Q: What does DD-RSH-CAM give for Re on Si's site in 4H-SiC (P63mc) (on the 2b site with 4 C neighbours at a mean 1.89 Å) (remark: spin-orbit coupling matters here, and is left out; less sure for a partly filled d or f shell)?
A: The transition level ε(+/0) measured from the VBM is 2.08 eV, the transition level ε(+/0) measured down from the CBM is 1.26 eV, the transition level ε(0/−) measured from the VBM is 2.73 eV and the transition level ε(0/−) measured down from the CBM is 0.61 eV.

Q: What does DD-RSH-CAM give for P incorporated on the Y sublattice in yttrium aluminum garnet (Y₃Al₅O₁₂) (remark: the host's gap may be too wide)?
A: The transition level ε(2+/0) measured from the VBM is 4.23 eV and the transition level ε(2+/0) measured down from the CBM is 3.86 eV.

Q: What does r2SCAN with HSE06 band edges give for Cr at an interstitial site in beta-Ga₂O₃ (C2/m) (remark: a lower state may be missing; less sure for a partly filled d or f shell; an unsure finite-size correction; the host's gap may be too narrow)?
A: The transition level ε(4+/3+) measured from the VBM is 1.22 eV, the transition level ε(4+/3+) measured down from the CBM is 2.98 eV, the transition level ε(3+/+) measured from the VBM is 3.73 eV and the transition level ε(3+/+) measured down from the CBM is 0.46 eV.

Q: What does r2SCAN+rVV10 + SOC give for bromine atom replacing tellurium in a free-standing GaTe monolayer (remark: such values missed their lab check)?
A: The transition level ε(+/0) measured from the VBM is 1.13 eV, the transition level ε(+/0) measured down from the CBM is 0.58 eV, the absolute (+1/0) transition level (vacuum level = 0) is -4.27 eV, the transition level ε(0/−) measured from the VBM is 1.45 eV, the transition level ε(0/−) measured down from the CBM is 0.26 eV and the absolute (0/-1) transition level (vacuum level = 0) is -3.96 eV.

Task: estimate the HSE06 result for substitutional N on the O site in amorphous In-Ga-O (In:Ga = 1:2) (at an O site with original bond lengths of 1.93, 1.95 and 1.97 Å (Ga–O) and 2.15 Å (In–O)) (remark: a learned potential made the glass; not checked against measurements, and a related check on crystals missed; one site in one model; may include the glass's own relaxation; includes a lasting rearrangement of the glass).
Answer: transition level ε(+/−) measured from the VBM 2.21 eV

Task: estimate the r2SCAN with HSE06 band edges + a hydrogenic model with r2SCAN's band mass result for Nb incorporated on the Ti sublattice in tausonite (SrTiO₃) (remark: less sure for a partly filled d or f shell; the host's gap is unsure; this method missed its lab check).
Answer: transition level ε(+/0) measured from the VBM 3.33 eV and transition level ε(+/0) measured down from the CBM 0.00 eV

Task: estimate the HSE06 result for a-InGaZnO₄ with interstitial O (at a site where it rests at charge 0 as a peroxide ion, with O bonded to Zn at 1.97 Å, Zn at 2.02 Å, In at 2.52 Å, and O bonded to Ga at 1.92 Å, In at 2.23 Å) (remark: a learned potential made the glass; not checked against measurements, and a related check on crystals missed; one site in one model).
Answer: transition level ε(0/2−) measured from the VBM 1.67 eV

Task: estimate the DD-r2SCAN result for interstitial N in monoclinic HfO2 (P21/c) (net spin 0 μB at charge +3 and 1 μB at charge +2).
Answer: transition level ε(3+/2+) measured from the VBM 1.19 eV and transition level ε(3+/2+) measured down from the CBM 5.39 eV

Task: estimate the HSE06 result for H_ad–Fe_W complex, free-standing 2H-phase WSe₂ single layer (remark: the same atoms are lower as another defect; such values missed their lab check).
Answer: transition level ε(−/2−) measured from the VBM 2.19 eV, transition level ε(−/2−) measured down from the CBM -0.11 eV and absolute (-1/-2) transition level (vacuum level = 0) -3.29 eV

Q: What does G0W0@r2SCAN + r2SCAN relaxation energies give for interstitial Zn in Si2ON2 (Cmc21) (remark: a lower state may be missing; an unsure finite-size correction; the host's gap may be too narrow; not converged with the cell's size; not checked against measurements)?
A: The transition level ε(2+/+) measured from the VBM is 3.58 eV.

Task: estimate the DD-r2SCAN result for C on O's site next to Si on Hf's site in HfZrO4 (Pc) (an ordered alloy, in its lowest form at each charge) (remark: its two charges lie on unlike sites or axes; not checked against measurements).
Answer: transition level ε(+/2−) measured from the VBM 3.93 eV, pressure coefficient of the (+1/-2) transition level relative to the valence band maximum 11 meV/GPa and pressure coefficient of the (+1/-2) transition level relative to the conduction band, as depth below the CBM 2 meV/GPa

Q: What does HSE06 + a hydrogenic model with r2SCAN's band mass give for Ti on Zn's site in wurtzite ZnO (P63mc) (remark: less sure for a partly filled d or f shell; the host's gap may be too narrow; this method missed its lab check)?
A: The transition level ε(2+/+) measured from the VBM is 2.41 eV, the transition level ε(2+/+) measured down from the CBM is 0.13 eV, the transition level ε(+/0) measured from the VBM is 2.51 eV and the transition level ε(+/0) measured down from the CBM is 0.03 eV.

Q: What does HSE06 give for Ru incorporated on the Al sublattice in zincblende AlAs (remark: less sure for a partly filled d or f shell)?
A: The transition level ε(+/0) measured from the VBM is 0.88 eV, the transition level ε(+/0) measured down from the CBM is 1.21 eV, the transition level ε(0/−) measured from the VBM is 1.50 eV and the transition level ε(0/−) measured down from the CBM is 0.59 eV.

Q: What does DD-r2SCAN give for Zn on Si's site next to interstitial Ni in diamond cubic Si (Fd-3m) (net spin 2 μB at charge 0 and 1 μB at charge -1) (remark: the spin is unsure)?
A: The transition level ε(0/−) measured from the VBM is 0.71 eV and the transition level ε(0/−) measured down from the CBM is 0.44 eV.

Task: estimate the HSE06 result for H incorporated on the O sublattice in tetragonal ZrO₂ (P4₂/nmc) (remark: the carriers may be the host's own; the host's gap may be too narrow; this method missed its lab check).
Answer: transition level ε(3+/+) measured from the VBM 3.36 eV, transition level ε(3+/+) measured down from the CBM 2.38 eV, transition level ε(+/−) measured from the VBM 5.12 eV and transition level ε(+/−) measured down from the CBM 0.62 eV

Task: estimate the dielectric-dependent range-separated hybrid r2SCAN result for Se-substitutional Ga in freestanding ML 2H-MoSe₂ (remark: such values missed their lab check).
Answer: transition level ε(+/0) measured from the VBM 0.58 eV, transition level ε(+/0) measured down from the CBM 1.85 eV, absolute (+1/0) transition level (vacuum level = 0) -5.40 eV, transition level ε(0/−) measured from the VBM 1.43 eV, transition level ε(0/−) measured down from the CBM 1.00 eV and absolute (0/-1) transition level (vacuum level = 0) -4.55 eV

Q: What does HSE06 give for a substitutional Mn dopant in diamond (C) (energetically preferred configuration in each charge state)?
A: The transition level ε(+/0) measured from the VBM is 1.38 eV, the pressure coefficient of the (+1/0) transition level relative to the valence band maximum is -1 meV/GPa and the pressure coefficient of the (+1/0) transition level relative to the conduction band, as depth below the CBM is 6 meV/GPa.

Task: estimate the rev-vdW-DF2 result for O₂ group replacing one S atom in a suspended 1T-PtS₂ monolayer (remark: such values missed their lab check).
Answer: transition level ε(+/0) measured from the VBM -0.30 eV, transition level ε(+/0) measured down from the CBM 2.06 eV, absolute (+1/0) transition level (vacuum level = 0) -6.86 eV, transition level ε(0/−) measured from the VBM 2.08 eV, transition level ε(0/−) measured down from the CBM -0.32 eV and absolute (0/-1) transition level (vacuum level = 0) -4.48 eV

Task: estimate the G0W0@r2SCAN + r2SCAN relaxation energies result for Ti incorporated on the Ga sublattice in CuAu-I GaAlAs₂ (atomically ordered alloy) (remark: less sure for a partly filled d or f shell; not converged with the cell's size; not checked against measurements).
Answer: transition level ε(+/0) measured from the VBM 0.95 eV

Q: What does r2SCAN give for cobalt interstitial in amorphous SiOCN with 11% hydrogen (ground-state site in each structural model, averaged over models) (remark: not checked against measurements; the glass is a bond-switching model)?
A: The transition level ε(2+/+) measured from the VBM is 0.70 eV, the transition level ε(+/0) measured from the VBM is 1.69 eV and the transition level ε(0/−) measured from the VBM is 3.24 eV.

Task: estimate the HSE06 result for N on O's site in amorphous In-Ga-Zn oxide (In:Ga:Zn = 1:1:2) (at an O site originally bonded to Ga at 1.79 Å, Ga at 1.85 Å, Zn at 1.94 Å) (remark: a learned potential made the glass; not checked against measurements, and a related check on crystals missed; one site in one model).
Answer: transition level ε(+/−) measured from the VBM 1.62 eV

Q: What does r2SCAN with HSE06 band edges give for Mo incorporated on the In sublattice in monoclinic InAl₇N₈ (Cm) (atomically ordered alloy) (remark: less sure for a partly filled d or f shell; the host's gap may be too narrow)?
A: The transition level ε(2+/+) measured from the VBM is 1.81 eV, the transition level ε(2+/+) measured down from the CBM is 2.72 eV, the transition level ε(+/0) measured from the VBM is 3.77 eV, the transition level ε(+/0) measured down from the CBM is 0.76 eV, the transition level ε(0/−) measured from the VBM is 4.34 eV and the transition level ε(0/−) measured down from the CBM is 0.19 eV.

Task: estimate the HISS result for Rh incorporated on the Si sublattice in β-Si₃N₄ (overall spin moment 0 μB when the defect charge is -3, 1 μB when it is -4) (remark: one charge is never the lowest (negative U); the spin is unsure; an unsure charge correction; this method missed its lab check).
Answer: transition level ε(3−/4−) measured from the VBM 5.31 eV and transition level ε(3−/4−) measured down from the CBM 1.32 eV

Q: What does HSE06 give for H at an interstitial site in hexagonal BN (remark: the host's gap may be too narrow)?
A: The transition level ε(+/−) measured from the VBM is 3.08 eV and the transition level ε(+/−) measured down from the CBM is 2.44 eV.